DFT results

compound & functional & remark & dissociation energy at 0 K [eV] \\
\hline
the gas-phase dissociation WF(OH)⁻ → W(OH)⁻ + F & ωB97M-V//ωB97X-D3(BJ) & not checked against measurements & 6.27 \\
gas-phase dissociation AsCl2(SMe)⁻ → AsCl2⁻ + SMe & ωB97M-V//ωB97X-D3(BJ) & not checked against measurements; a ground state's spin is unsure & 2.30 \\
dissociation of gaseous POCl$_2$⁺ into PCl$_2$ and O⁺ & ωB97M-V//ωB97X-D3(BJ) & not checked against measurements & 9.74 \\
CoF$_2$⁻ formation by gas-phase elimination of atomic O from CoOF$_2$⁻ & ωB97M-V//ωB97X-D3(BJ) & not checked against measurements; unsure, as CCSD(T) disagrees & 3.90 \\